First-principles data

| formula | system | theory | remark | core-level Zr 3d5/2 binding-energy shift (relative to the substrate's own line) [eV] | initial-state part of the Zr 3d5/2 shift (relative to the substrate's own line) [eV] | final-state (screening) part of the Zr 3d5/2 shift (relative to the substrate's own line) [eV] |
|---|---|---|---|---|---|---|
| hydroxylated (001) surface of monoclinic ZrO2 with 7.5 bridging OH groups per nm² | surface Zr atom (bonded to 6 O, and to N of the adsorbate; 1.0 Å below the adsorbate-free surface's top heavy atom) beside the adsorbed product of the step O-H* + Zr(NEtMe)4 → O-Zr(NEtMe)3* + HNEtMe, coverage 0.93 per nm² | r2SCAN ΔSCF on r2SCAN+rVV10 geometries | its lab check passed, but had no case like this; the product may have lower forms; less sure for a transition metal in a compound | -0.07 | -0.05 | -0.02 |